Ti2SnSSe5 in P3m1, on the lattice of Hf2SnSSe5; HSE06+D3(BJ); computed minimum direct energy gap 0.706 eV
As2 Ba4 Br1 H1 in R-3m, (0001) plane strained biaxially by +3%; HSE06; computed minimum direct energy gap 2.037 eV; E(ε) − E(0) 8.462 meV/atom; average in-plane stress (σ_xx + σ_yy)/2 (tensile > 0) 1.160 GPa
Cd1 K1 Li1 Te2 in I-4m2; TASK; computed minimum direct energy gap 2.814 eV
Ge1 Si2 in P3m1, +2.4% [0001] uniaxial strain; HSEsol; computed minimum direct energy gap 1.982 eV